Calculations on the (112̄0) face of TaLiO₂ in P6₃/mmc, hexagonal (d_slab = 7.2 Å) with r²SCAN yield an avg. NN distance rNN of 1.979 angstrom, a film thickness (nucleus to nucleus) of 5.716 angstrom and a minimum interatomic distance of 1.928 angstrom.